Computed values

CaPuO4 (R-3m) by r²SCAN+U => maximum spin moment within an atomic sphere 2.02 μB
MnO8RuSr4 (No. 123) by r²SCAN+U => maximum spin moment within an atomic sphere 2.83 μB